Relaxed structures from a DFT study of an ordered monolayer of the amine C8H19N (R-NH2 → RNH2*, R = octyl) on bare tetragonal W2N(001), of the β-Mo2N type

They can include metastable forms, forms that only their symmetry keeps from distorting, and reference structures, such as a clean host or a free molecule. Many lattices were held, and may come from another functional. Learned potentials proposed many of the starting structures, and made any amorphous part.

A slab (8 C, 19 H, 5 N and 8 W atoms), relaxed in rev-vdW-DF2 with the first 6 atoms held:
40
Lattice="3.0256 -3.0256 0 3.0256 3.0256 0 0 0 36" pbc="T T F"
W 3.026 0 1
N 1.513 -1.513 1.143
W 0 0 1.286
W 1.513 1.513 2.96
N 3.026 0 3.103
W 1.513 -1.513 3.246
N 4.533 -1.503 5.059
W 0.011 -0.011 5.145
W 3.021 0.003 5.382
W 1.541 -1.525 7.034
W 4.505 -1.516 7.166
N 3.028 2.987 7.33
H 2.857 1.058 9.321
N 1.831 1.199 9.381
H 1.444 0.259 9.58
H 4.829 0.142 10.079
C 4.556 -0.863 10.462
H 3.462 -0.864 10.617
H 3.367 1.79 11.51
C 2.287 1.846 11.75
H 2.001 0.837 12.109
H 2.341 -2.175 12.493
C 5.101 -0.159 12.868
H 4.028 -0.113 13.134
H 0.945 -0.512 13.844
C 2.9 2.559 14.118
H 2.638 1.547 14.486
H 2.965 -1.468 14.88
C 2.712 -2.482 15.25
H 4.669 0.583 15.533
H 1.597 0.205 16.208
C 0.527 0.237 16.489
H 3.306 2.246 16.855
H 3.593 -0.768 17.248
C 3.358 -1.783 17.624
H 2.29 -1.759 17.906
H 2.253 0.942 18.622
C 1.177 0.951 18.863
H 0.926 -0.032 19.294
H 4.042 -1.317 19.646

A slab (8 C, 19 H, 5 N and 8 W atoms), relaxed in rev-vdW-DF2 with the first 6 atoms held:
40
Lattice="3.0256 -3.0256 0 3.0256 3.0256 0 0 0 36" pbc="T T F"
W 3.026 0 1
N 1.513 -1.513 1.143
W 0 0 1.286
W 1.513 1.513 2.96
N 3.026 0 3.103
W 1.513 -1.513 3.246
W 3.015 -3.013 5.144
N 1.523 1.51 5.058
W 3.027 -0.004 5.383
W 1.498 -1.484 7.036
W 1.508 1.48 7.166
N 6.009 0.006 7.327
H 4.116 -0.164 9.322
N 4.223 -1.196 9.375
H 3.267 -1.553 9.556
H 3.149 1.734 10.112
C 2.129 1.487 10.47
H 2.094 0.391 10.61
H 4.812 0.295 11.532
C 4.833 -0.789 11.761
H 3.808 -1.05 12.094
H 3.822 2.214 12.545
C 2.797 1.986 12.898
H 2.797 0.912 13.163
H 2.503 -2.158 13.867
C 5.521 -0.205 14.142
H 4.49 -0.421 14.484
H 1.477 -0.248 14.948
C 0.443 -0.436 15.297
H 3.438 1.524 15.593
H 3.242 -1.522 16.228
C 3.186 -2.588 16.52
H 5.17 0.271 16.856
H 2.156 0.319 17.334
C 1.116 0.181 17.685
H 1.039 -0.88 17.988
H 3.991 -0.884 18.637
C 3.893 -1.951 18.9
H 2.879 -2.101 19.307
H 1.586 0.862 19.707

A slab (8 C, 19 H, 5 N and 8 W atoms), relaxed in rev-vdW-DF2 with the first 6 atoms held:
40
Lattice="3.0256 -3.0256 0 3.0256 3.0256 0 0 0 36" pbc="T T F"
W 3.026 0 1
N 1.513 -1.513 1.143
W 0 0 1.286
W 1.513 1.513 2.96
N 3.026 0 3.103
W 1.513 -1.513 3.246
N 4.54 -1.509 5.059
W 0.002 0.001 5.145
W 3.027 0.006 5.387
W 1.522 -1.507 7.04
W 4.518 -1.524 7.167
N 3.016 3.009 7.319
N 4.696 -1.303 9.416
H 2.699 1.824 9.448
H 4.302 -0.362 9.583
H 1.513 -0.243 10.097
C 1.256 0.775 10.465
H 3.181 -2.201 10.555
H 3.047 1.11 11.589
C 1.958 1.067 11.789
H 4.7 -0.946 12.143
H 1.951 -0.968 12.523
C 1.706 0.046 12.898
H 0.631 0.026 13.157
H 3.604 0.363 13.879
C 2.532 0.33 14.153
H 2.286 1.344 14.528
H 2.568 -1.7 14.9
C 2.332 -0.685 15.278
H 1.263 -0.709 15.564
H 4.251 -0.385 16.23
C 3.182 -0.401 16.516
H 2.955 0.617 16.89
H 3.189 -2.427 17.258
C 2.975 -1.412 17.643
H 1.908 -1.419 17.931
H 1.88 1.871 18.635
C 3.831 -1.148 18.881
H 3.599 -0.166 19.325
H 3.66 -1.912 19.656

A slab (16 C, 38 H, 14 N and 24 W atoms), relaxed in rev-vdW-DF2 with the first 18 atoms held:
92
Lattice="-3.0256 9.0769 0 -6.0513 0 0 0 0 36" pbc="T T F"
W -3.026 0 1
W -6.051 3.026 1
W -3.026 6.051 1
N -1.513 1.513 1.143
N -4.538 4.538 1.143
N -7.564 7.564 1.143
W 0 0 1.286
W -3.026 3.026 1.286
W -6.051 6.051 1.286
W -4.538 1.513 2.96
W -1.513 4.538 2.96
W -4.538 7.564 2.96
N -3.026 0 3.103
N -6.051 3.026 3.103
N -3.026 6.051 3.103
W -1.513 1.513 3.246
W -4.538 4.538 3.246
W -7.564 7.564 3.246
N -7.561 4.539 5.047
N -4.544 1.524 5.065
W -6.044 6.041 5.138
N -4.538 7.565 5.101
W -3.02 3.03 5.151
W -3.024 9.071 5.163
W -3.041 0.011 5.376
W -6.051 3.027 5.379
W -3.025 6.032 5.374
W -1.517 1.5 7.02
W -4.52 4.539 7.026
W -7.547 7.553 7.009
W -4.555 7.582 7.145
W -4.577 1.481 7.173
W -1.518 4.537 7.161
N -3.033 3.001 7.343
N -6.046 6.038 7.323
N -3.032 9.049 7.367
H -3.266 0.714 9.294
N -4.158 1.229 9.402
N -7.416 4.634 9.409
H -6.432 4.934 9.479
H -2.521 6.381 9.565
H -3.919 2.156 9.78
H -1.392 3.677 9.785
H -8.445 8.684 9.839
H -4.047 4.451 9.892
H -0.75 1.636 10.005
C -2.223 5.542 10.225
C -5.023 0.495 10.361
C -3.46 4.846 10.758
C -6.164 1.356 10.874
H -4.806 6.528 10.887
H -7.688 5.953 11.065
H -4.41 0.142 11.214
H -5.755 2.295 11.299
H -3.162 3.98 11.383
H -4.463 8.832 11.467
C -4.322 5.807 11.579
H -2.706 1.88 11.783
H -6.058 4.523 11.796
C -0.949 0.635 11.93
H -3.668 6.412 12.238
C -5.375 5.111 12.44
C -2.006 1.534 12.569
H -6.637 6.857 12.644
H -0.282 0.238 12.723
H -1.52 2.448 12.964
H -4.879 4.373 13.098
C -6.193 6.078 13.295
H -6.3 9.018 13.302
H -1.914 4.84 13.399
H -4.587 2.071 13.464
C -2.806 0.866 13.687
H -5.518 6.617 13.987
C -7.301 5.391 14.094
C -3.887 1.776 14.271
H -2.553 7.106 14.259
H -2.116 0.545 14.492
H -3.421 2.715 14.628
H -6.854 4.628 14.758
C -8.14 6.357 14.93
H -5.139 0.201 15.055
H -3.871 5.107 15.094
H -6.5 2.321 15.184
C -4.681 1.141 15.413
H -7.473 6.925 15.605
C -3.174 5.657 15.748
C -5.77 2.059 15.968
H -3.984 0.853 16.223
H -3.766 6.376 16.337
H -5.341 3 16.351
H -2.733 4.93 16.449
H -6.323 1.583 16.793

A slab (16 C, 38 H, 14 N and 24 W atoms), relaxed in rev-vdW-DF2 with the first 18 atoms held:
92
Lattice="-3.0256 9.0769 0 -6.0513 0 0 0 0 36" pbc="T T F"
W -3.026 0 1
W -6.051 3.026 1
W -3.026 6.051 1
N -1.513 1.513 1.143
N -4.538 4.538 1.143
N -7.564 7.564 1.143
W 0 0 1.286
W -3.026 3.026 1.286
W -6.051 6.051 1.286
W -4.538 1.513 2.96
W -1.513 4.538 2.96
W -4.538 7.564 2.96
N -3.026 0 3.103
N -6.051 3.026 3.103
N -3.026 6.051 3.103
W -1.513 1.513 3.246
W -4.538 4.538 3.246
W -7.564 7.564 3.246
N -4.535 1.513 5.049
W -3.028 3.027 5.135
N -7.558 4.525 5.061
N -4.537 7.562 5.107
W -6.055 0.015 5.16
W -6.061 6.049 5.158
W -3.031 0.011 5.371
W -6.057 3.014 5.383
W -3.016 6.038 5.377
W -1.547 1.519 7.024
W -4.532 4.545 7.017
W -7.567 7.577 7.016
W -4.514 7.545 7.147
W -4.555 1.474 7.162
W -7.531 4.572 7.168
N -3.033 3.036 7.325
N -0.024 0.003 7.367
N -6.045 6.076 7.36
H -2.745 5.515 9.263
N -4.703 1.604 9.399
N -1.936 4.878 9.382
H -5.712 1.8 9.484
H -4.236 2.486 9.651
H -2.319 3.982 9.718
H -2.289 0.029 9.877
H -5.4 4.208 9.882
H -6.584 6.333 9.949
H -7.702 8.657 9.959
C -4.335 0.547 10.379
C -7.058 5.44 10.394
C -2.85 0.501 10.708
H -2.454 1.535 10.801
C -6.002 4.425 10.791
H -6.497 3.476 11.089
H -4.898 0.725 11.313
H -7.634 5.764 11.285
H -3.463 3.531 11.551
H -4.531 5.795 11.581
H -3.635 8.112 11.714
C -5.096 4.904 11.922
H -6.093 7.824 11.959
C -5.652 8.837 12.027
H -0.705 0.657 12.42
C -4.119 3.828 12.395
C -4.191 8.726 12.45
H -4.683 2.914 12.671
H -3.189 0.279 12.828
H -5.713 5.237 12.78
H -1.633 2.88 13.125
H -2.696 5.183 13.294
C -3.241 4.259 13.569
H -8.06 7.39 13.635
H -4.502 7.149 13.9
C -4.028 8.148 13.856
C -2.235 3.192 14.002
H -2.778 2.285 14.335
C -8.63 8.044 14.325
H -8.149 9.039 14.259
H -3.884 4.53 14.429
H -4.593 8.779 14.568
H -5.719 2.274 14.673
H -6.812 4.567 14.772
C -1.294 3.66 15.113
C -6.331 2.596 15.532
H -6.439 6.807 15.572
H -2.906 6.514 15.817
C -8.494 7.517 15.754
H -0.784 1.701 15.932
H -1.89 3.972 15.991
C -7.045 7.45 16.232
H -6.582 8.451 16.229
H -5.647 2.97 16.31
H -3.028 8.163 16.434
H -6.97 7.049 17.254

A slab (16 C, 38 H, 14 N and 24 W atoms), relaxed in rev-vdW-DF2 with the first 18 atoms held:
92
Lattice="-3.0256 9.0769 0 -6.0513 0 0 0 0 36" pbc="T T F"
W -3.026 0 1
W -6.051 3.026 1
W -3.026 6.051 1
N -1.513 1.513 1.143
N -4.538 4.538 1.143
N -7.564 7.564 1.143
W 0 0 1.286
W -3.026 3.026 1.286
W -6.051 6.051 1.286
W -4.538 1.513 2.96
W -1.513 4.538 2.96
W -4.538 7.564 2.96
N -3.026 0 3.103
N -6.051 3.026 3.103
N -3.026 6.051 3.103
W -1.513 1.513 3.246
W -4.538 4.538 3.246
W -7.564 7.564 3.246
N -7.561 4.539 5.046
N -4.544 1.525 5.065
W -3.018 3.03 5.146
W -6.045 6.04 5.144
N -4.539 7.566 5.102
W -9.072 9.074 5.163
W -3.038 0.013 5.377
W -6.048 3.031 5.382
W -3.025 6.034 5.372
W -1.513 1.505 7.021
W -4.516 4.539 7.027
W -7.552 7.553 7.008
W -4.555 7.583 7.145
W -4.574 1.479 7.173
W -7.567 4.551 7.161
N -3.028 3.004 7.337
N -6.041 6.043 7.334
N -3.031 9.05 7.37
H -3.253 0.706 9.289
N -4.138 1.234 9.4
N -7.434 4.638 9.409
H -6.439 4.894 9.493
H -2.501 6.411 9.544
H -3.883 2.162 9.764
H -1.455 3.68 9.778
H -4.058 4.511 9.907
H -8.444 8.713 9.873
H -0.72 1.681 10.025
C -2.215 5.577 10.215
C -5.003 0.525 10.378
C -3.464 4.913 10.765
C -6.125 1.411 10.89
H -4.792 6.613 10.857
H -7.668 5.99 11.044
H -4.385 0.175 11.229
H -5.697 2.354 11.289
H -3.179 4.057 11.408
H -4.425 8.912 11.546
C -4.311 5.905 11.565
H -2.653 1.977 11.798
H -6.045 4.626 11.824
C -0.904 0.727 11.976
H -3.648 6.518 12.206
C -5.367 5.241 12.448
C -1.951 1.652 12.592
H -6.633 6.992 12.584
H -0.232 0.354 12.775
H -1.458 2.575 12.956
H -4.872 4.529 13.135
C -6.188 6.238 13.264
H -3.237 0.097 13.372
H -1.912 5.007 13.417
H -4.502 2.265 13.489
C -2.751 1.023 13.732
H -5.513 6.803 13.936
C -7.295 5.582 14.089
H -2.542 7.305 14.206
C -3.813 1.963 14.304
H -2.059 0.71 14.539
H -3.328 2.894 14.656
H -6.845 4.841 14.777
C -8.127 6.577 14.897
H -5.112 0.427 15.088
H -3.856 5.333 15.109
H -6.407 2.589 15.195
C -4.63 1.355 15.444
H -7.455 7.163 15.551
C -3.158 5.905 15.742
C -5.696 2.305 15.988
H -3.948 1.05 16.26
H -3.749 6.642 16.31
H -5.242 3.233 16.376
H -2.714 5.202 16.466
H -6.272 1.847 16.807
